Q: What does r2SCAN give for NiPt2Te4 (space group C2/m)?
A: The volume-specific absorption cross-section σ_abs/V of a small sphere in H₂O (400–700 nm) is 21 μm²/μm³ and the volume-specific absorption cross-section σ_abs/V of a small sphere in H₂O (700–1350 nm) is 4.0 μm²/μm³.

Q: What does r2SCAN give for Ti2FeNi (space group Fm-3m)?
A: The volume-specific absorption cross-section σ_abs/V of a small sphere in H₂O (400–700 nm) is 11 μm²/μm³ and the volume-specific absorption cross-section σ_abs/V of a small sphere in H₂O (700–1350 nm) is 5.7 μm²/μm³.

Q: What does r2SCAN give for TiCo2Al3 (space group P4/mmm)?
A: The volume-specific absorption cross-section σ_abs/V of a small sphere in H₂O (400–700 nm) is 17 μm²/μm³ and the volume-specific absorption cross-section σ_abs/V of a small sphere in H₂O (700–1350 nm) is 6.4 μm²/μm³.

Task: estimate the r2SCAN result for Rh2FeSi (space group P4/mmm).
Answer: volume-specific absorption cross-section σ_abs/V of a small sphere in H₂O (400–700 nm) 14 μm²/μm³ and volume-specific absorption cross-section σ_abs/V of a small sphere in H₂O (700–1350 nm) 5.8 μm²/μm³

Task: estimate the r2SCAN result for SrZn2Ga3 (space group P6/mmm).
Answer: volume-specific absorption cross-section σ_abs/V of a small sphere in H₂O (400–700 nm) 11 μm²/μm³ and volume-specific absorption cross-section σ_abs/V of a small sphere in H₂O (700–1350 nm) 3.6 μm²/μm³

Task: estimate the r2SCAN result for YAu2Zn2Ga (space group P-3m1).
Answer: volume-specific absorption cross-section σ_abs/V of a small sphere in H₂O (400–700 nm) 16 μm²/μm³ and volume-specific absorption cross-section σ_abs/V of a small sphere in H₂O (700–1350 nm) 3.5 μm²/μm³

Task: estimate the r2SCAN result for Sc2Au6Zn (space group P42/mnm).
Answer: volume-specific absorption cross-section σ_abs/V of a small sphere in H₂O (400–700 nm) 22 μm²/μm³ and volume-specific absorption cross-section σ_abs/V of a small sphere in H₂O (700–1350 nm) 3.9 μm²/μm³

Q: What does r2SCAN give for NbPdZn2 (space group P4/mmm)?
A: The volume-specific absorption cross-section σ_abs/V of a small sphere in H₂O (400–700 nm) is 18 μm²/μm³ and the volume-specific absorption cross-section σ_abs/V of a small sphere in H₂O (700–1350 nm) is 4.7 μm²/μm³.

Task: estimate the r2SCAN result for Ir2PtZn4 (space group Cmmm).
Answer: volume-specific absorption cross-section σ_abs/V of a small sphere in H₂O (400–700 nm) 20 μm²/μm³ and volume-specific absorption cross-section σ_abs/V of a small sphere in H₂O (700–1350 nm) 5.3 μm²/μm³

Task: estimate the r2SCAN result for Mg4IrPd2 (space group R-3m).
Answer: volume-specific absorption cross-section σ_abs/V of a small sphere in H₂O (400–700 nm) 24 μm²/μm³ and volume-specific absorption cross-section σ_abs/V of a small sphere in H₂O (700–1350 nm) 5.0 μm²/μm³

Q: What does r2SCAN give for Zr2RuAu (space group P4/mmm)?
A: The volume-specific absorption cross-section σ_abs/V of a small sphere in H₂O (400–700 nm) is 16 μm²/μm³ and the volume-specific absorption cross-section σ_abs/V of a small sphere in H₂O (700–1350 nm) is 5.2 μm²/μm³.

Task: estimate the r2SCAN result for In5Te (space group Cmmm).
Answer: volume-specific absorption cross-section σ_abs/V of a small sphere in H₂O (400–700 nm) 8.6 μm²/μm³ and volume-specific absorption cross-section σ_abs/V of a small sphere in H₂O (700–1350 nm) 2.1 μm²/μm³

Task: estimate the r2SCAN result for Rh2GaSi (space group P4/mmm).
Answer: volume-specific absorption cross-section σ_abs/V of a small sphere in H₂O (400–700 nm) 15 μm²/μm³ and volume-specific absorption cross-section σ_abs/V of a small sphere in H₂O (700–1350 nm) 6.0 μm²/μm³

Q: What does r2SCAN+U give for BiCoRuO6 (space group P312)?
A: The volume-specific absorption cross-section σ_abs/V of a small sphere in H₂O (400–700 nm) is 16 μm²/μm³ and the volume-specific absorption cross-section σ_abs/V of a small sphere in H₂O (700–1350 nm) is 7.2 μm²/μm³.

Task: estimate the r2SCAN result for Ca5Au2 (space group C2/c).
Answer: volume-specific absorption cross-section σ_abs/V of a small sphere in H₂O (400–700 nm) 55 μm²/μm³ and volume-specific absorption cross-section σ_abs/V of a small sphere in H₂O (700–1350 nm) 6.8 μm²/μm³

Task: estimate the r2SCAN result for YPd4CuIn2 (space group R-3m).
Answer: volume-specific absorption cross-section σ_abs/V of a small sphere in H₂O (400–700 nm) 25 μm²/μm³ and volume-specific absorption cross-section σ_abs/V of a small sphere in H₂O (700–1350 nm) 4.9 μm²/μm³

Q: What does r2SCAN give for Ti3MnPd2Al3 (space group P-62m)?
A: The volume-specific absorption cross-section σ_abs/V of a small sphere in H₂O (400–700 nm) is 12 μm²/μm³ and the volume-specific absorption cross-section σ_abs/V of a small sphere in H₂O (700–1350 nm) is 3.6 μm²/μm³.

Task: estimate the r2SCAN+rVV10 result for SrCaRhSi (space group R3m).
Answer: volume-specific absorption cross-section σ_abs/V of a small sphere in H₂O (400–700 nm) 37 μm²/μm³ and volume-specific absorption cross-section σ_abs/V of a small sphere in H₂O (700–1350 nm) 7.5 μm²/μm³

Q: What does r2SCAN give for ScZr3 (space group Pmmn)?
A: The volume-specific absorption cross-section σ_abs/V of a small sphere in H₂O (400–700 nm) is 12 μm²/μm³ and the volume-specific absorption cross-section σ_abs/V of a small sphere in H₂O (700–1350 nm) is 4.3 μm²/μm³.

Q: What does r2SCAN give for MgHfIn2 (space group P4/mmm)?
A: The volume-specific absorption cross-section σ_abs/V of a small sphere in H₂O (400–700 nm) is 12 μm²/μm³ and the volume-specific absorption cross-section σ_abs/V of a small sphere in H₂O (700–1350 nm) is 5.4 μm²/μm³.

Task: estimate the r2SCAN result for Hf6NS (space group R-3).
Answer: volume-specific absorption cross-section σ_abs/V of a small sphere in H₂O (400–700 nm) 14 μm²/μm³ and volume-specific absorption cross-section σ_abs/V of a small sphere in H₂O (700–1350 nm) 4.5 μm²/μm³

Task: estimate the r2SCAN result for Sc3Ni2Zn3 (space group P-62m).
Answer: volume-specific absorption cross-section σ_abs/V of a small sphere in H₂O (400–700 nm) 19 μm²/μm³ and volume-specific absorption cross-section σ_abs/V of a small sphere in H₂O (700–1350 nm) 4.9 μm²/μm³

Q: What does r2SCAN give for LaMgZn2 (space group Fm-3m)?
A: The volume-specific absorption cross-section σ_abs/V of a small sphere in H₂O (400–700 nm) is 15 μm²/μm³ and the volume-specific absorption cross-section σ_abs/V of a small sphere in H₂O (700–1350 nm) is 4.0 μm²/μm³.

Task: estimate the r2SCAN result for ScPd8Cu2 (space group C2/m).
Answer: volume-specific absorption cross-section σ_abs/V of a small sphere in H₂O (400–700 nm) 15 μm²/μm³ and volume-specific absorption cross-section σ_abs/V of a small sphere in H₂O (700–1350 nm) 3.9 μm²/μm³